Simulation summary

Within DFT-PBEsol, bismuth vanadate (BiVO4) in I41/a (at the lattice parameters of InVO4) is found to have a lowest optical-branch frequency at the BZ center (negative for an imaginary mode) of 72.35 cm-1.
Within DFT-r2SCAN, Cd3Hg2SSe4 in R3m is found to have a lowest optical-branch frequency at the BZ center (negative for an imaginary mode) of 17.75 cm-1.
TiRhAg2 intermetallic in I4/mmm was studied in DFT-HSE06, where its lowest optical-branch frequency at the BZ center (negative for an imaginary mode) equals -77.81 cm-1.
Within DFT-PBEsol, HfNbF6 in Fm-3m (remark: doubtful: the cells may be in different spin or electronic states, so their differences needn't come from the stated change) is found to have a lowest optical-branch frequency at the BZ center (negative for an imaginary mode) of 78.77 cm-1.
NiLa3O (nickel lanthanum oxide) in Pm-3m was studied in DFT-PBEsol, where its lowest optical-branch frequency at the BZ center (negative for an imaginary mode) equals -56.11 cm-1.
Within DFT-r2SCAN, HfV3C4 (hafnium vanadium carbide) in Pm-3m is found to have a lowest optical-branch frequency at the BZ center (negative for an imaginary mode) of 171.4 cm-1.
Sr4La2AlInO2 in I4/mmm was studied in MACE-MPA-0 (machine-learned potential), where its lowest optical-branch frequency at the BZ center (negative for an imaginary mode) equals -71.91 cm-1.
HfNbTa2Ge2 in Cmcm (at 5 GPa) was studied in PET-MAD-S 1.6 (machine-learned potential), where its lowest optical-branch frequency at the BZ center (negative for an imaginary mode) equals -59.54 cm-1.
Within DFT-r2SCAN, LiPbIrH6 (lithium lead iridium hydride) in F-43m is found to have a lowest optical-branch frequency at the BZ center (negative for an imaginary mode) of 28.97 cm-1.
Within DFT-PBEsol, ordered K0.5Rb0.5Au in P4/mmm is found to have a lowest optical-branch frequency at the BZ center (negative for an imaginary mode) of 30.15 cm-1.
Pt2Pd2In intermetallic in Immm was studied in DFT-PBEsol, where its lowest optical-branch frequency at the BZ center (negative for an imaginary mode) equals 63.87 cm-1.
Within SOGGA, W2MoPt in P4/mmm is found to have a lowest optical-branch frequency at the BZ center (negative for an imaginary mode) of 132.0 cm-1.